DFT results

We ran HSE on tellurium substituting for selenium (Te_Se) in Sc5Se4S in I4/m (1 in every 12 substituted) and found that its substitutional energy is 1.2 eV.